Simulation summary

[r²SCAN+rVV10] bare W(110), reaction N2H4 → NH2* + NH2* (dissociative adsorption), 1.13 nm² cell: N-N distance at the transition state (a bond that the reaction breaks) = 1.80 Å, lower bound on the transition state's imaginary frequency = 626 cm-1
[r²SCAN+rVV10] clean GaN(0001) with N adatoms, strained by +3.0% in its plane, reaction 2 N (adatoms) → N2(g) (desorption of a group V dimer) at two adatoms in neighbouring hollows (bare N and bare N), not counting the cost of moving one adatom there from the 2×2 pattern, 1.11 nm² cell (remark: the surface rearranged as it relaxed): N-N distance at the transition state (a bond that the reaction forms) = 2.15 Å, N-Ga distance at the transition state (a bond that the reaction breaks, shortest of 6) = 1.94 Å, N-Ga distance at the transition state (a bond that the reaction breaks, longest of 6) = 3.28 Å, lower bound on the transition state's imaginary frequency = 289 cm-1
[r²SCAN+rVV10] clean ruthenium (0001) surface, reaction N2H4 → NH2* + NH2* (dissociative adsorption), 1.01 nm² cell: N-N distance at the transition state (a bond that the reaction breaks) = 1.90 Å, lower bound on the transition state's imaginary frequency = 425 cm-1